{"formula": "Zr6CoZn5", "sg": "Immm", "xc": "r²SCAN", "states at the Fermi level per eV per atom of its element (Zr 4d)": 0.77, "states at the Fermi level per eV per atom of its element (Co 3d)": 0.18, "states at the Fermi level per eV per atom of its element (Zn 3d)": 0.009}
{"formula": "Ba3Sc2Sb4", "sg": "C2/m", "xc": "r²SCAN+rVV10", "hole mass (at 9° from c) [m_e]": 0.28, "hole mass (at 9° from the normal to the bc plane) [m_e]": 1.0, "hole mass (along b) [m_e]": 1.4}
{"formula": "Rb2Tl3InBr6", "sg": "C2/m", "xc": "r²SCAN+rVV10", "energy above hull [meV/atom]": 38, "cohesive energy [eV/atom]": 2.92, "density [g/cm³]": 5.13, "formation energy with spin-orbit coupling [eV/atom]": -1.182}
{"formula": "Ca2PtZn", "sg": "Amm2", "xc": "r²SCAN", "unscreened plasma energy of free electrons [eV]": 4.30, "least unscreened plasma energy over polarisations [eV]": 3.46, "lowest plasmon [eV]": 7.05, "plasmonic quality −ε1/ε2 at 633 nm": 0.26, "sunlight absorbed by an opaque piece [%]": 41, "daylight through a 10 nm film [%]": 38}
{"formula": "Rh4PtGa", "sg": "Cmmm", "xc": "r²SCAN", "volume [Å³/atom]": 14.0}
{"formula": "Zn5Ga6", "sg": "C2/m", "xc": "r²SCAN", "colour CIELAB (L*)": 91, "colour CIELAB (a*)": 0.00, "colour CIELAB (b*)": -1, "colour CIELAB (C*)": 1}
{"formula": "SrPdAu", "sg": "C2/m", "xc": "r²SCAN", "resistivity times mean free path along worst axis [×10⁻¹⁶ Ω m²]": 38.8}
{"formula": "K3PaNp2O9", "sg": "C2", "case": "237Np Mössbauer spectrum", "xc": "r²SCAN", "isomer shift against NpAl2 (Np) [mm/s]": -36}
{"formula": "Zr4C3O", "sg": "Cmmm", "xc": "r²SCAN", "shear modulus [GPa]": 164, "Young's modulus [GPa]": 396, "Poisson ratio": 0.21, "density [g/cm³]": 6.75, "hydrostatic bulk modulus [GPa]": 227, "universal anisotropy index": 0.03}
{"formula": "K2NaCo2F7", "sg": "C2", "xc": "r²SCAN+U shifted to the HSE06 gap", "refractive index at long wavelengths": 1.45, "electronic permittivity": 2.10, "refractive index at 589 nm": 1.46, "birefringence at long wavelengths": 0.003, "birefringence at 589 nm": 0.003, "Abbe number": 73}
{"formula": "(C6H12N10)Cl2", "sg": "P-1", "xc": "r²SCAN + spin-orbit coupling", "valence spin splitting [meV]": 0.00, "valence spin splitting coefficient α [eV Å]": 0.00, "conduction spin splitting [meV]": 0.00, "conduction spin splitting coefficient α [eV Å]": 0.00}
{"formula": "C5H3NOS", "sg": "P21/c", "xc": "r²SCAN+rVV10", "quadrupole coupling size (N) [MHz]": 3.23, "highest NQR line (N) [MHz]": 2.79, "field gradient Vzz (S) [×10²¹ V/m²]": 17.3, "field gradient's asymmetry (S)": 0.58, "quadrupole coupling size (S) [MHz]": 29.0, "highest NQR line (S) [MHz]": 15.3}